Computed values

4H-SiC, V$_{C}$-Mg$_{Si}$ pair, 4H polytype, charge -2, Cs symmetry, atom: the defect's Mg, with 3 C as neighbours by r2SCAN -> Einstein wavenumber ν̃_E in the stiffest direction with the remaining atoms held fixed 389 cm⁻¹, ν̃_E (intermediate-stiffness axis, all other atoms fixed) 352 cm⁻¹, lowest vibrational wavenumber from the single-atom partial Hessian (all other atoms frozen) 273 cm⁻¹
Ga1 N1, O$_{N}$-B$_{Ga}$ pair, charge +1, Cs symmetry, atom: the defect's O, with 3 Ga as neighbours by r2SCAN -> Einstein wavenumber ν̃_E in the stiffest direction with the remaining atoms held fixed 546 cm⁻¹, ν̃_E (intermediate-stiffness axis, all other atoms fixed) 535 cm⁻¹, lowest vibrational wavenumber from the single-atom partial Hessian (all other atoms frozen) 321 cm⁻¹